DFT results

orthorhombic RhW$_3$B$_3$ [No. 63], neutral v$_\text{W}$ defect (15-fold site), 42-atom supercell | r2SCAN+SOC | density of states within about 0.4 eV of the Fermi level 0.396 states/eV per atom
triclinic GeSb$_3$Se$_6$ [No. 1], Bi$_\text{Sb}$ defect (site 2 of 3), site fraction 1/9 | rVV10 (remark: doubtful: the cells may differ in a second way, such as a distortion that only some of them made, so their differences needn't come from the stated change) | density of states within about 0.4 eV of the Fermi level 0.482 states/eV per atom
cubic NbRb$_2$I$_6$ [No. 225] | vdW-DF3-opt1 | density of states within about 0.4 eV of the Fermi level 0.703 states/eV per atom
PdAu9Ag2 [P4/mmm], Zn substituting for Au (site 3 of 4), 1 in 36 | LDA | density of states within about 0.4 eV of the Fermi level 0.291 states/eV per atom
γ-AlTi, Fe$_\text{Al}$ defect, x_Fe = 6.25% | PBEsol | density of states within about 0.4 eV of the Fermi level 0.873 states/eV per atom
tetragonal AlAg$_4$CuCo$_2$ [No. 99] | PBEsol | density of states within about 0.4 eV of the Fermi level 0.775 states/eV per atom | largest spin moment on one atom 1.721 μB
trigonal GaAuZr [No. 156], neutral Au$_\text{Zr}$ defect, 54-atom supercell | PBEsol | density of states within about 0.4 eV of the Fermi level 0.420 states/eV per atom
tetragonal ordered PuSb$_{0.5}$P$_{0.5}$ [No. 123] | MGGAC | density of states within about 0.4 eV of the Fermi level 1.583 states/eV per atom | spin polarisation near the Fermi level 96.55 % | largest spin moment on one atom 4.993 μB
A15 Mo3Si [Pm-3n] | LDA | density of states within about 0.4 eV of the Fermi level 0.496 states/eV per atom
TiCo [Pnma], neutral Ti vacancy, 32-atom cell | r2SCAN+rVV10 | density of states within about 0.4 eV of the Fermi level 0.852 states/eV per atom
orthorhombic Sn$_4$As$_3$S [No. 65], neutral v$_\text{As}$ defect (site 2 of 2), 32-atom supercell | AM05 | density of states within about 0.4 eV of the Fermi level 0.400 states/eV per atom
tetragonal Al$_3$Ru$_4$Mo [No. 123], neutral v$_\text{Mo}$ defect, 32-atom supercell | r2SCAN+D3(BJ) | density of states within about 0.4 eV of the Fermi level 0.597 states/eV per atom
tetragonal Cu$_3$AsSe$_4$ [No. 121], Mg$_\text{As}$ defect, site fraction 1/4 | r2SCAN+rVV10 | density of states within about 0.4 eV of the Fermi level 0.472 states/eV per atom
tetragonal Pd$_4$Sr$_2$Ge$_3$Si [No. 115], neutral v$_\text{Sr}$ defect, 30-atom supercell | SOGGA | density of states within about 0.4 eV of the Fermi level 0.533 states/eV per atom
VCo2NiSi5 [P3m1], Ge substituting for Si (site 1 of 5), 1 in 20 | PBEsol | density of states within about 0.4 eV of the Fermi level 0.312 states/eV per atom
monoclinic PtLaSi$_2$ [No. 15] | HSE06 | density of states within about 0.4 eV of the Fermi level 0.299 states/eV per atom